- SrGa<sub>2</sub>B<sub>2</sub>O<sub>7</sub> [Cmcm]: DFT-r2SCAN constant-volume specific heat capacity at 298 K 0.542 kJ/(kg K)